| compound | case | functional | remark | result |
|---|---|---|---|---|
| oxygen interstitial near the heterointerface of an amorphous HfO₂ film on amorphous InGaZn₄O₇ | 0.1 Å into the amorphous HfO2 from interface 2, bonded to 1 O at charge +2, bonded to 2 Hf + 1 In at charge -2 | TASK | one site in one model; the glass itself may hold the carrier; the same calculation in HSE06 missed its lab check | ε(+2/+1) − E_VBM, a-InGaZn₄O₇ 0.42 eV |
| N substituting for O near the a-Al₂O₃/a-InGaZn₄O₇ interface | 0.3 Å into the amorphous Al2O3 from interface 1 | DFT-HSE06 | one site in one model; includes a wider rearrangement of the stack; this method missed its lab check | ε(+4/+2) − E_VBM, a-InGaZn₄O₇ 1.10 eV; ε(+2/+1) − E_VBM, a-InGaZn₄O₇ 1.25 eV |